Simulation summary

N12 run on Al3B2N4Sb in R3m finished: density of states within about 0.2 eV of the Fermi level = 0.086 states/eV per atom
MS2 run on NbO in P-6m2 finished: formation energy = -1.6 eV/atom; vs lab value: NbO (Pm-3m): formation enthalpy -418.2 kJ/mol (298 K)
rSCAN run on magnesium zinc selenide (MgZn2Se3) in P63mc finished: volume = 24 Å³/atom
PBEsol run on strontium beryllium arsenide (Sr2BeAs2) in Cmc21 (remark: without LO-TO splitting) finished: highest zone-center phonon frequency = 520 cm-1
r2SCAN run on Ca2Ga4SO7 in R3m finished: mean electron effective mass = 0.30 m_e
r2SCAN run on GaSb4P2As3 in Imm2 finished: lowest optical phonon at the zone centre (negative if imaginary) = -36.55 cm⁻¹
HSE06 run on lanthanum yttrium gold germanide (LaYAuGe) in Amm2 finished: lowest optical phonon at the zone centre (negative if imaginary) = 74.30 cm⁻¹
AM05 run on barium calcium beryllium antimonide (BaCaBeSb2) in Cmc21 (remark: doubtful: the gap is so narrow that the bands may be crossed or inverted) finished: computed smallest direct gap = 0.307 eV
PBEsol run on Zr2HgI2Br2 in C2/m finished: formation energy = -1.1 eV/atom
HSE06 run on AuPd3In2 in Amm2 finished: volume = 17 Å³/atom
PET-OMat-S (machine-learned potential) run on Hg2SnGeAs4 in I-4 finished: volume = 28 Å³/atom
PBEsol run on V2Ni2GeSi in P4mm (remark: without LO-TO splitting) finished: highest zone-center phonon frequency = 441 cm-1
r2SCAN run on Nb-Cd-Ag compound NbCd2Ag in P4/mmm finished: resistivity times mean free path, ρλ (in the basal plane) = 9.516 10⁻¹⁶ Ω m², resistivity times mean free path, ρλ (along c) = 17.48 10⁻¹⁶ Ω m²
HSE06 run on manganese aluminum fluoride (MnAlF5) in Immm, under biaxial strain of +2.4% in the (100) plane finished: lattice constant a = 3.560 Å, lattice constant b = 6.457 Å, lattice constant c = 7.775 Å, density = 3.287 g/cm³, mean distance to the nearest neighbour = 1.852 Å, shortest distance from F to its first shell of neighbours = 1.780 Å; vs lab value: unstrained MnAlF5 (Ama2): density 3.52 g/cm³ (pycnometry)
r2SCAN run on KIBr2 in R-3m finished: density = 3.671 g/cm³, mean distance to the nearest neighbour = 2.952 Å, lattice constant a = 6.269 Å, mean distance from the K site to its 8 nearest neighbours = 3.691 Å
SevenNet-0 (machine-learned potential) run on Mn-In compound MnIn in P6/mmm, uniaxial strain ∥ [11-20]: +2%, transverse dimensions constant finished: energy relative to the unstrained cell = 2.892 meV/atom, uniaxial stress, positive in tension = 2.307 GPa
mBEEF run on Ti4V2CN5 in P3m1 (remark: doubtful: it includes the strain energy of another functional's geometry) finished: formation energy = -1.3 eV/atom
r2SCAN run on silver fluoride (AgF) in P63/mmc, under biaxial strain of +1.2% in the (0001) plane (remark: without LO-TO splitting) finished: highest zone-center phonon frequency = 337 cm-1
r2SCAN run on Ag3In in P-6m2, on the lattice of Ag3Al finished: density of states within about 0.2 eV of the Fermi level = 0.207 states/eV per atom, mean Fermi velocity = 12.11 10⁵ m/s
HSE06 run on Al-Y-Sn compound AlYSn2 in I4/mmm finished: density of states within about 0.2 eV of the Fermi level = 0.350 states/eV per atom, mean Fermi velocity = 8.664 10⁵ m/s
LDA run on PdRhIn2 in Fm-3m, on the lattice of PdNiIn2 finished: density of states within about 0.2 eV of the Fermi level = 0.495 states/eV per atom, mean Fermi velocity = 6.910 10⁵ m/s
r2SCAN run on Au-Ga compound Au4Ga3 in I4/mmm (remark: without LO-TO splitting) finished: highest zone-center phonon frequency = 233 cm-1
LAK run on MgHf2Ti in P4/mmm finished: density of states within about 0.2 eV of the Fermi level = 0.959 states/eV per atom, mean Fermi velocity = 2.370 10⁵ m/s
r2SCAN+D3(BJ)-ATM run on cesium zinc gallium selenide (CsZn2GaSe4) in I222 finished: mean electron effective mass = 0.27 m_e